Simulation summary

Calculations on gaseous VCl3(NHMe)⁻ (triplet, anion of: trichloro(methylamido)vanadium) with PBE0-D3(BJ)//ωB97X-D3(BJ) (remark: the singlet is spin-contaminated, so the true gap is probably about twice this) yield a triplet-to-singlet electronic energy change of 0.52 eV.